At the RPBE//rev-vdW-DF2 level, the reaction ScCp2Cl* + SiCl3* → ScCp2* + SiCl4* on Sc/Si-terminated ScSi(010) (axes c < a < b) (remark: the path's real top is probably higher; only an estimate, as no saddle converged; a reactant or product has no intact minimum) shows a reaction barrier referenced to the separately adsorbed reactants of 1.64 eV.

According to r²SCAN, an O atom (bonded to 1 In and 2 Ga; 3.11 Å from the defect) at an O vacancy (charge +2; the missing O was bonded to 3 In and 1 Zn; nearest metals Zn at 2.0 Å, In at 2.2 Å, In at 2.6 Å, Zn at 2.8 Å and In at 3.2 Å) in amorphous 2:1:2 indium-gallium-zinc oxide (remark: not checked against measurements; a learned potential made the glass; without the cell's charged background, about 0.2 eV higher per unit of positive charge; with the core hole its sign may differ) has a ΔEB(O 1s, initial state) with respect to the pristine-film O average of 0.29 eV and an initial-state ΔBE(O 1s) vs. the same atom without the defect of 0.18 eV.

According to optB88-vdW//rev-vdW-DF2, the reaction N2H4* → 2 NH2* on Ru(0001) precovered with 1.3 cod per nm² (1.59 nm² cell, cod: 1,5-cyclooctadiene) (remark: not checked against measurements) has a ΔE of reaction with adsorbates at infinite separation of -1.88 eV.

According to B3LYP-D4/C-PCM, the aqueous cleavage of the Si-Br bond of Si(SiH3)3-Br (a cluster model of silicon after a halogen's etch) by OH⁻ (3 further explicit waters, etchant at 1 mol/L, direct path with no adduct) (remark: this method missed its lab check; rough, as its top isn't a saddle) has a Gibbs free energy increase at 25 °C between the two points that define the ωB97M-V barrier of 38.0 kJ/mol.

At the LC-ωPBE-D3(BJ)/SMD//B3LYP-D4 level, the Si(OH)F2-OSi(OH)3 + 2 HF reaction (aqueous, Si-O cleavage, SiO2 cluster model) (3 additional explicit water molecules, 1 M preassociated etchant, associative pathway) (remark: this method missed its lab check) shows a relative Gibbs energy of intermediate 3 (adduct, 25 °C, separated reactants = 0) of 3.4 kJ/mol, a relative Gibbs energy of intermediate 4 (adduct, 25 °C, separated reactants taken as zero) of -8.4 kJ/mol, a Gibbs energy at 25 °C of the fifth transition state, in which the silicon–oxygen bond breaks, measured from the separate reactants of 13.6 kJ/mol and a free energy of the product complex with respect to the isolated reactants at 25 °C of -0.2 kJ/mol.

At the RPBE//r2SCAN+rVV10 level, the reaction HCl(g) → Cl(surface) + 1/2 H2(g) on initially bare Si0.5Ge0.5(100), with buckled dimers (p(2×2)), after adsorbing 8.2 Cl per nm² (1.23 nm² cell) (remark: r2SCAN+rVV10 missed its lab check on metals; a rebuilt layer, which a real surface needn't reach; one random arrangement of the alloy) shows a mean ΔE_rxn from zero up to this coverage of -0.94 eV.

According to r²SCAN, the recoil ejection of TiO2 from the surface of initially bare TiN(100), with N replaced by O at 2.8 per nm² (outward kick normal to the surface on all of TiO2 including shared ligands, 3 Ti-N and 8 O-Ti bonds to the surface, Ti 0.22 Å below the highest atom, A = 0.71 nm², T = 0 K) has a mean length of its Ti-N bonds to the surface before the kick of 2.02 Å, a mean length of its O-Ti bonds to the surface before the kick of 2.22 Å, an average length of the Ti-O bonds within the group before the kick of 2.19 Å, a Σq_Bader of the group before the kick of -1.10 e, a net Bader charge of the kicked titanium atom prior to recoil of 1.74 e and a mean Bader charge on the bonded N neighbors before the kick of -1.76 e.

At the RPBE level, a single Ta adatom at a triangular-microfacet step edge (B step) on the (111) face of Rh (remark: the adatom is metastable, as it's lower once it enters or rearranges the surface) shows a ΔE(terrace → step foot) of -0.829 eV.

According to HSE06-D3(BJ)//r2SCAN+rVV10, the reaction SH* → S* + H* (decomposition of an adsorbed fragment; the group's H moves to a surface Ge atom that is bonded to its site, and its S atom bonds to a surface Ge atom that is two bonds from its site) at neighbouring atoms of two dimers in one row (Ge-SH and Ge-H) on otherwise clean germanium (001)-(2×1) surface (2.56 nm² slab cell) (remark: not checked against measurements; a state with two lone dangling bonds may have a lower, spin-polarized form) has an energy of reaction of 0.45 eV.

According to rev-vdW-DF2, the reaction CH3CHCHC* → CH2CHCHC* + H* on Si-terminated hexagonal MoSi2(10-11) has a stretched C-H bond length in the TS geometry (bond breaking) of 1.43 Å, a magnitude of the imaginary vibrational wavenumber at the saddle point, slab kept rigid of 1054 cm^-1, a net Bader charge of the adsorbate at the transition state of -1.63 e and a change in forward activation energy on including zero-point energy of -0.17 eV.

At the rev-vdW-DF2 level, the surface reaction CH3* → CH2* + H* over PtSi(011), Si-terminated, axes b < a < c, with a preadsorbed Si density of 15.8 per nm² (simulation cell of 1.58 nm² in the surface plane) (remark: this method missed its lab check on clean surfaces' barriers; the surface itself rearranges; the layer rearranges into a lower form than its reference; the barrier may be too high, as the path starts above the reactants' lowest state; the search may have missed a lower arrangement of the layer) shows an activation energy (Ea) relative to the adsorbed reactant state of 2.27 eV.

According to ωB97M-V/SMD//B3LYP-D4, the aqueous cleavage of the Si-Ge bond of Si(OH)2-Ge on an edge of a ten-atom cage cut from silicon and capped with H, as on a (100) face, with Si elsewhere (a cluster model of SiGe) by F⁻ (associative attack at 1 molar etchant, with 3 more water molecules included explicitly) (remark: this method missed its lab check) has an electronic energy of the post-reaction complex with respect to the separated reactants of -116.8 kJ/mol.

According to HISS, a Ga vacancy near the Si3N4/Al0.25Ga0.75N interface, polar faces (5.8 Å deep in Al0.25Ga0.75N, measured from interface 1 (metal-polar (0001) face of Al0.25Ga0.75N against Si3N4), 4 N neighbours) (remark: one site in one model; a broken-symmetry spin state; the same calculation in HSE06 missed its lab check) has a U_eff = E(q+1) + E(q−1) − 2E(q) at q = 0 of 0.18 eV.

At the ωB97X-D3(BJ) level, the transition state of the gas-phase protolysis SiCl(NH2)3 + NH3 → Si(NH2)4 + HCl (singlet path, step 1 of 2) shows a Si–Cl separation for the bond that undergoes scission in the reaction of 2.66 Å, a Mayer bond order of the Si–Cl bond broken in the reaction of 0.46, a H–N separation for the bond that undergoes scission in the reaction of 1.03 Å, a Mayer bond order of the H–N bond broken in the reaction of 0.89, a Si–N distance (bond formed in the reaction) of 1.90 Å and a Si–N Mayer BO (bond made in the reaction) of 0.74.

According to ωB97M-V/SMD//B3LYP-D4 with no outer waters and a literature proton hydration energy, the reaction [Cd(C2H3O2)(H2O)6]⁺ ⇌ [Cd(C2H3O2)(OH)(H2O)3] + 2 H2O + H⁺ in aqueous solution (ligand, in any protonation state: acetate) (remark: this method missed its lab check; the method's mean absolute error on like measurements is 4.1 log units) has an acidity constant pK_a at 25 °C of 6.9 and a standard reaction free energy ΔG° at 25 °C of 39.4 kJ/mol.

According to PBEsol + defect scattering theory, a nitrogen–vacancy defect pair (N_i–V_Ti) in Ti5Si3 (P6_3/mcm, No. 193) (vacancy on the 6g Ti site, in a hole beside the vacant site) (remark: not checked against measurements; only the initial slope, as a whole at.% may add far less; probably only metastable against splitting into two defects) has an average residual resistivity per at.% over crystal directions, dilute limit of 84.5 μΩ cm per at.%.

According to r2SCAN+rVV10, a gain peak (mostly the O-H stretch of OH bonded to Ga; the lower in wavenumber of 2 such) in the infrared difference spectrum (after less before, reacting groups only, field normal to the surface, 20 cm-1 line width) of the step O-H* + MoO2Cl2 → O-MoO2Cl* + HCl on GaAs(110) with OH and H coadsorbed one per site on all first-layer Ga and As atoms respectively (lateral cell size 1.4 nm²) (remark: the product may have lower forms) has an ω_harm of 3760 cm^-1.

According to r²SCAN, B diffusion along the Σ9 (221)[1-10] symmetric tilt grain boundary in bcc W (remark: this method missed its lab check) has an Em of interstitial B along [1-10] of 1.23 eV and an Em of interstitial B along [11-4] of 2.42 eV.

At the HSE level, Ga substituting for Si near the a-SiO2/a-InGaZnO4 interface (layer: amorphous SiO2, distance from interface 1: 5.7 Å, bonded atoms: 4 O) (remark: one site in one model; this method missed its lab check) shows an isotropic O-17 hyperfine coupling constant of the atom with the largest spin density, charge state 0 of -45.7 MHz.

At the LAK ΔSCF on r2SCAN geometries level, an O atom (of a hydroxyl; neighbours Zn at 1.92 Å (which has 3 O), Zn at 1.96 Å (4 O), Zn at 2.38 Å (6 O); H at 0.977 Å; 0.98 Å from the defect) at interstitial H (charge -1; as a hydroxyl; nearest metals Zn at 2.4 Å, Zn at 2.5 Å, Ga at 2.6 Å, Ga at 2.7 Å and Zn at 2.7 Å) in non-crystalline Ga-Zn oxide of metal composition Ga:Zn = 1:1 (remark: a learned potential made the glass; metals trap two of the electrons; includes a lasting rearrangement of the glass; without the cell's charged background, about 0.2 eV higher per unit of positive charge) shows an O 1s core-level binding energy shift relative to the O average in the defect-free film of 0.23 eV.

At the r2SCAN+rVV10 level, the reaction Si-Si + HCl → Si-Cl + H-Si of one molecule with one Si-Si bond in amorphous Si52N56H16 (a model of Si-rich SiN:H at 13 at.% H concentration) (post-reaction, one 2.28 Å Si–Si bond taken as typical, attacked Si bonded to 2 N and 2 Si, leaving Si to 2 N and 2 Si angled at 86°, 102°, 119° from the bond) (remark: the glass is a bond-switching model; other bonds change too; the attacked bond doesn't fully break) shows an attacked silicon to leaving silicon distance of 2.23 Å, a Si–Cl distance (attacked atom to the molecule's Cl) of 2.25 Å, a r(Cl_mol···H_transferred) of 4.55 Å and a distance between the leaving Si and the transferred H of 1.58 Å.

According to binary-encounter-Bethe (BEB) theory on G0W0 levels//ωB97X-D3(BJ), gaseous Hf(SH)2 (name: bis(sulfanyl)hafnium) (remark: not checked against measurements) has an ionization rate constant Kiz for Maxwellian electrons at Te = 2 eV of 1.3e-15 m³/s, an ionization rate constant Kiz for Maxwellian electrons at Te = 3 eV of 7.4e-15 m³/s, an ionization rate constant Kiz for Maxwellian electrons at Te = 5 eV of 3.5e-14 m³/s and an ionization rate constant Kiz for Maxwellian electrons at Te = 10 eV of 1.4e-13 m³/s.

At the HSE06 on r2SCAN geometries level, an O atom (bonded to 2 Ga and 1 Zn; 3.50 Å from the defect) at interstitial H (charge +1; as a hydroxyl; nearest metals Ga at 2.4 Å, Ga at 2.6 Å, In at 2.6 Å, Zn at 2.8 Å and In at 3.3 Å) in amorphous 1:4:1 indium-gallium-zinc oxide (remark: such values missed their lab check; a learned potential made the glass; includes a lasting rearrangement of the glass) shows an oxygen-17 quadrupolar coupling C_Q of 3.22 MHz.

According to r2SCAN+rVV10, a Cl atom (bonded to W, and to Si of the surface; one of 3 alike) of intact adsorbed WCl5 on adsorbate-free CoSi2(111) cut to expose an intact Si-Co-Si sandwich layer (adsorbed at an areal density of 0.91/nm²) (remark: may be in another magnetic state; at best metastable, as a reacted form is lower) has a Cl–W bond length of 2.45 Å, a Cl(adsorbate)-Si(surface) bond distance of 2.27 Å and a height above the topmost non-hydrogen atom of the adsorbate-free surface of 2.1 Å.